- CoSi on Si(111), with segregated H: r2SCAN with HSE06 band edges (remark: this method failed its lab check) barrier height ΦBn 0.55 eV, barrier height ΦBp 0.57 eV
- ErGa3/InP(110): r2SCAN with HSE06 band edges (remark: this method failed its lab check; 4f levels left out) barrier height ΦBn 0.11 eV, barrier height ΦBp 1.23 eV
- Pd(001) on BaSO4(001) (baryte structure): r2SCAN+rVV10 interfacial separation 2.10 Å
- film of Pnnm FeP2(101) on R-3m LaCuO2(01-12): r2SCAN+rVV10 ideal work of separation (W_sep) 1.23 J m-2, shortest nearest-neighbor distance across the interface 1.63 Å, interface dipole 0.81 eV
- film of P63/mmc InGaO3(0001) on Fm-3m PoO2(111): r2SCAN+rVV10 ideal work of separation (W_sep) 1.33 J m-2, shortest nearest-neighbor distance across the interface 1.86 Å, interface dipole 2.01 eV
- I-42d AgGaSe2(110) deposited on I-42d MgGeP2(110): r2SCAN+rVV10 (remark: not checked against measurements) VBO (film relative to the substrate) 0.17 eV, CBO (film relative to the substrate) -0.69 eV
- Re3Ti on amorphous ZrO2: r2SCAN with HSE06 band edges (remark: a learned potential made the glass; doubtful) barrier height ΦBp 3.879 eV
- film of I4/mmm WSi2(110) on R3m BaTiO3(11-20): r2SCAN+rVV10 (remark: this method failed a lab check: work of separation) ideal work of separation (W_sep) 1.53 J m-2
- Sm0.6Lu0.4O1.09N0.27/4H-SiC interface: r²SCAN (remark: a learned potential made the glass) gate dielectric density 7.958 g/cm3, relative permittivity of the insulating film at optical frequencies 4.501
- amorphous Nb0.6Si0.4O2.3 on GaN: r2SCAN with hybrid band edges (remark: a learned potential made the glass) VBO (semiconductor relative to the insulator) 1.905 eV
- C2/m TaAs2(100)/Pnma GdAlO3(100) Schottky contact: r2SCAN+rVV10 with HSE06 band edges (remark: this method failed a lab check: a barrier's change between two metals on one substrate; 4f levels left out) barrier height ΦBn 2.69 eV, barrier height ΦBp 4.15 eV
- F-43m GaAs(110) on I-42d ZnSiAs2(110): HSE06 (remark: not checked against measurements) VBO (film relative to the substrate) 0.13 eV, CBO (film relative to the substrate) -0.23 eV